{"formula": "InGaZnO4 in the amorphous phase", "case": "O atom (bonded to 3 In; 3.19 Å from the defect) at an O vacancy holding one H (charge -1; as H on metal; the missing O was bonded to 2 In and 1 Ga; nearest metals In at 1.9 Å, In at 2.5 Å, Ga at 3.1 Å, Ga at 3.7 Å and Ga at 3.8 Å)", "xc": "r2SCAN", "remark": "not checked against measurements; a learned potential made the glass; it may ionize in a larger cell; metals trap two of the electrons, and in HSE06 such forms are almost never as stable as charge +1; without the cell's charged background, about 0.2 eV higher per unit of positive charge; with the core hole its sign may differ", "initial-state O 1s binding-energy shift (relative to its element's mean in the defect-free film) [eV]": -0.49, "initial-state O 1s binding-energy shift (relative to the same atom without the defect) [eV]": 0.03}
{"formula": "gaseous NiF3", "case": "name: nickel trifluoride", "xc": "r²SCAN-D4//ωB97X-D3(BJ)", "remark": "not checked against measurements; a ground state's spin is unsure", "adiabatic ionization energy [eV]": 13.58}
{"formula": "iron disilicide", "sg": "P4/mmm, no. 123", "case": "randomly distributed substitutional Fe on Si sites, starting from ferromagnetic order, with defects on 9% of silicon positions, or 6.2 out of 100 sites in the crystal", "xc": "PBEsol", "rough share of the projected density of states at the Fermi level (on Fe) [%]": 94, "rough share of the projected density of states at the Fermi level (on Si) [%]": 6}
{"formula": "NiCl2(10-14)", "case": "reaction Ni* + 2 Cl* + HCOOH(g) → Ni vacancy + NiCl(HCOO)(g) + HCl(g) at a top Ni atom (originally bonded to 5 Cl), simulation cell with a 1.44 nm² cross-section parallel to the surface", "xc": "RPBE//r²SCAN+rVV10", "remark": "r2SCAN+rVV10 missed its lab check on which materials etch", "overall reaction energy per atom removed [eV]": 1.87}
{"formula": "bulk SiGe (F-43m) in which Ga substitutes for 6.25% of the Ge (N_Ga = 1.5×10²¹ cm⁻³)", "case": "periodically doped ordered alloy, neutral impurities, r2SCAN cell parameters from before doping, excluding SOC", "xc": "LAK on r²SCAN geometries", "remark": "not checked against measurements", "Fermi level below the valence band edge (undoped host with as many holes in rigid bands) [eV]": 0.442, "density of states at the Fermi level (undoped host with as many holes in rigid bands) [per eV per cm³]": 5.6e+21}
{"formula": "H adatom on Si-terminated NiSi2(111)", "xc": "rev-vdW-DF2", "remark": "this method missed its lab check", "formation energy (against H2(g)) [eV]": -0.28}
{"formula": "glassy AlF3", "case": "reaction Al(hfac)* + 2 F* → Al vacancy + AlF2(hfac)(g) at a top Al atom (originally bonded to 5 F), simulation cell with a 1.39 nm² cross-section parallel to the surface", "xc": "HSE06-D3(BJ)//r²SCAN+rVV10", "remark": "not checked against measurements; one site of one small amorphous model", "desorption energy of the etch product [eV]": 3.31}
{"formula": "Ir(111) with an adatom", "case": "added Ir atom (originally bonded to 3 Ir) carrying 2 Cl and 2 CO, 1.59 nm² cell", "xc": "r²SCAN+rVV10", "remark": "a state may be metastable", "Bader charge of the Ir atom [e]": 0.62, "total Bader charge of the ligands [e]": -1.30, "outward displacement of the Ir atom [Å]": 0.23, "length of the Ir atom's shortest bond to the surface [Å]": 2.54, "number of the Ir atom's remaining bonds to the surface": 3}